Calculated properties

* VCu3 (P4/mmm, tetragonal): GGA-PBEsol E_f 0.1 eV/atom
* Sc2In2AlN5 (R3m, rhombohedral): PET-OMAD-S (machine-learned potential) E_f -1.0 eV/atom
* PdCo3 (P-6m2): MACE-MPA-0 (machine-learned potential) E_f 0.1 eV/atom
* Gd5Pb3C (P-6c2, hexagonal): PBE+U E_f -0.5 eV/atom
* V5Al (C2/m): RPA@r2SCAN E_f -0.1 eV/atom
* Sr2Ti2Bi2OF2 (I4/mmm): LDA (remark: doubtful: it includes the strain energy of another functional's geometry) E_f -2.3 eV/atom
* HZnOF (Pmn21, orthorhombic): r2SCAN-L (remark: doubtful: it includes the strain energy of another functional's geometry) E_f -1.7 eV/atom
* SrCuSi (P63/mmc): GGA-PBEsol E_f -0.4 eV/atom
* YCu2Ga2 (P4/nmm, tetragonal): r²SCAN (remark: doubtful: it includes the strain energy of another functional's geometry) E_f -0.5 eV/atom
* YScSb (I4/mmm, tetragonal): PET-OMat-S (machine-learned potential) E_f -0.9 eV/atom
* Nb5Te2 (I4/mmm): r2SCAN+D3(BJ) E_f -0.3 eV/atom
* Cd5ZnS4Te2 (P3m1, trigonal): HSE E_f -0.7 eV/atom
* SiGeO4 (I-4, tetragonal): HSE E_f -2.4 eV/atom
* Sr4AgCu3 (Pmm2, orthorhombic): GGA-PBEsol E_f -0.1 eV/atom
* Li3Ge (Fm-3m, cubic): SCAN+rVV10 E_f -0.4 eV/atom
* PtV2S6 (C2/m, monoclinic): r2SCAN+SOC (remark: doubtful: it includes the strain energy of another functional's geometry) E_f -0.8 eV/atom
* Mo10CuAgAl4 (I-42m): SevenNet-0 (machine-learned potential) E_f -0.1 eV/atom
* Te2I (C2/m, monoclinic): PBEsol+D3(BJ) (remark: doubtful: it includes the strain energy of another functional's geometry) E_f -0.2 eV/atom
* CoPtNi2Al4 (I4mm): RPA@r2SCAN (remark: doubtful: it includes the strain energy of another functional's geometry) E_f -0.7 eV/atom
* SbTaO4 (Cmc21, orthorhombic): LDA (remark: doubtful: it includes the strain energy of another functional's geometry) E_f -2.6 eV/atom
* CuGaP2Se6 (P-31c, trigonal): LDA (remark: doubtful: it includes the strain energy of another functional's geometry) E_f -0.2 eV/atom
* Ag3TlTiS4 (P-43m, cubic): r²SCAN E_f -0.7 eV/atom
* MnHgCoF6 (P42nm): PBE+U E_f -2.3 eV/atom
* NaUSe4 (R-3m, rhombohedral): SevenNet-l3i5 (machine-learned potential) (remark: doubtful: it relaxed to a cell whose proportions differ from the given one's by over 8%) E_f -0.8 eV/atom
* Rb2AsSiH (P21/m): r²SCAN E_f -0.4 eV/atom
* WRh3 (P63/mmc): GGA-PBEsol E_f -0.3 eV/atom
* ZnBiAsO5 (P-1, triclinic): GGA-PBEsol E_f -1.4 eV/atom
* MnFe5PtNi (Amm2): GGA-PBEsol E_f 0.0 eV/atom
* AgAl3In2Se8 (P-4, tetragonal): r²SCAN E_f -0.8 eV/atom
* Fe3Co4Ni5 (P4/mmm, tetragonal): GGA-PBEsol E_f 0.0 eV/atom
* LaY2RhPd2Sn3 (Amm2, orthorhombic): GGA-PBEsol E_f -1.0 eV/atom
* MgCdZn2Te4 (I-4m2): r²SCAN E_f -0.4 eV/atom